{"compound": "tetragonal CuTiSi (112)", "space_group": "#139", "system": "slab: large", "method": "the study of adsorption in BEEF-vdW (on RPBE's structures)", "σ_BEEF-vdW(ΔE_ads(H)) [eV]": 0.08}